Within r2SCAN+rVV10 with HSE06 band edges, Br on Se's site in BaB2Se4 [Cccm] (site 8l at 0.25 0.89 0, in the growth that favours it most) is found to have a formation energy with Fermi level in mid gap of 1.77 eV.
Li on the Zn site in Cu4CdZnSn2S8 [No. 111] (growth conditions most conducive to defect formation) was studied in r2SCAN with HSE06 band edges, where its formation energy with Fermi level in mid gap equals 0.23 eV.
N on the O site in Pb5Ti5O14 [No. 1] (Wyckoff site 1a, (x, y, z) = (0.8, 0.89, 0.59), atomic chemical potentials minimizing the defect formation energy) was studied in r2SCAN with HSE06 band edges (remark: further charges may be stable), where its formation energy with Fermi level in mid gap equals 1.23 eV.
An In-on-Al antisite defect in InAl3As4 [No. 215] (growth conditions most conducive to defect formation) was studied in r2SCAN with HSE06 band edges, where its formation energy with Fermi level in mid gap equals 0.03 eV.
Within r2SCAN with HSE06 band edges, a S-on-P antisite defect in CuGePS [No. 160] (growth conditions most conducive to defect formation) is found to have a formation energy with Fermi level in mid gap of 1.12 eV.
Zr on Y's site in SrYF5 [C2/c] (in the growth that favours it most) was studied in r2SCAN with HSE06 band edges, where its formation energy with Fermi level in mid gap equals -2.04 eV.
Te vacancy in Cu2CdSnTeSe3 [Cm] (in the growth that favours it most) was studied in r2SCAN+rVV10 with HSE06 band edges (remark: further charges may be stable), where its formation energy with Fermi level in mid gap equals 1.37 eV.
A missing Sc atom in double perovskite Ba2ScTaO6 [No. 225] (growth conditions most conducive to defect formation) was studied in r2SCAN with HSE06 band edges, where its formation energy with Fermi level in mid gap equals 0.67 eV.
Al on the Si site in BeSiAsP [No. 24] (growth conditions most conducive to defect formation) was studied in r2SCAN with HSE06 band edges, where its formation energy with Fermi level in mid gap equals 0.29 eV.
N on the O site in kieserite (MgSO4·H2O) (8f site at (0.2, 0.48, 0.85), most favorable growth conditions for the defect) was studied in r2SCAN with HSE06 band edges (remark: further charges may be stable), where its formation energy with Fermi level in mid gap equals 2.45 eV.
Within r2SCAN+rVV10 with HSE06 band edges, Pr on the Ba site in Ba2MgAs2 [No. 36] (Wyckoff site 4a, (x, y, z) = (0, 0.04, 0), atomic chemical potentials minimizing the defect formation energy) is found to have a formation energy with Fermi level in mid gap of -0.07 eV.
Within r2SCAN with HSE06 band edges, Sm on the Cd site in Cd2GeSiP4 [No. 82] (Wyckoff position 2c at (0, 0.5, 0.25), growth conditions giving the defect its lowest formation energy) is found to have a formation energy with Fermi level in mid gap of 1.89 eV.
Within r2SCAN with HSE06 band edges, Li on the Mg site in MgMoO4·H2O [No. 2] (growth conditions most conducive to defect formation) is found to have a formation energy with Fermi level in mid gap of 0.86 eV.
Mg on La's site in La(CO3)F [P-62m] (in the growth that favours it most) was studied in r2SCAN with HSE06 band edges (remark: further charges may be stable; The perfect crystal gains by a distortion that a defect or a carrier set off in another calculation, so it is probably unstable at 0 K, and these numbers are for the undistorted form), where its formation energy with Fermi level in mid gap equals 0.48 eV.
Se vacancy in As2Se3 [Pnma] (site 4c at 0.21 0.25 0.31, in the growth that favours it most) was studied in r2SCAN+rVV10 with HSE06 band edges (remark: further charges may be stable; The perfect crystal gains by a distortion that a defect or a carrier set off in another calculation, so it is probably unstable at 0 K, and these numbers are for the undistorted form; From another starting structure this defect rearranged the whole cell, so a lower form exists, its energies are upper limits, and its levels may be wrong), where its formation energy with Fermi level in mid gap equals 0.70 eV.
Within r2SCAN with HSE06 band edges, a missing Sb atom in SrMgSbF [No. 129] (growth conditions most conducive to defect formation) is found to have a formation energy with Fermi level in mid gap of 1.01 eV.